LDA on r2SCAN+rVV10 geometries gives a freestanding (111)-oriented monoclinic Hf₀.₅Zr₀.₅O₂ (P21/c) thin film with a thickness of 6 cation layers (Hf and Zr in alternate planes, bare, doped with 1 La for Hf and 1 interstitial H per 49 Å² cell, dopants in the outermost cation layer) (remark: not checked against measurements) a ΔE_sol (host + hexagonal La₂O₃ + H₂O → doped host + monoclinic HfO₂) of -2.042 eV per La and a vacuum-level step change ΔΔE_vac (doped minus undoped, dopant side minus opposite side) of -0.98 eV.
PBEsol on r2SCAN+rVV10 geometries predicts that a free-standing (101) film of 6 cation layers cut from tetragonal (P42/nmc) ZrO2 (indexed on a 3.6 × 3.6 × 5.2 Å cell, 1×2 cell, bare, doped with 2 La for Zr and 1 O vacancy per 91 Å² cell, dopants in the middle layers) (remark: not checked against measurements; the doped film is only metastable) has a La doping energy ΔE with uptake of La₂O₃ (hexagonal) and release of ZrO₂ (monoclinic) of 0.189 eV per La and a magnitude of the doping-induced change in the vacuum-level step of 0.10 eV.
one-shot HSE06 on r2SCAN+rVV10 orbitals and geometries predicts that a free-standing (101) film of 6 cation layers cut from tetragonal (P42/nmc) HfO2 (indexed on a 3.6 × 3.6 × 5.2 Å cell, with 2 H2O taken up on each face, doped with 2 La for Hf and 1 O vacancy per 45 Å² cell, dopants in the middle layers) (remark: not checked against measurements; the doped film is only metastable) has a La doping energy ΔE with uptake of La₂O₃ (hexagonal) and release of HfO₂ (monoclinic) of -0.192 eV per La.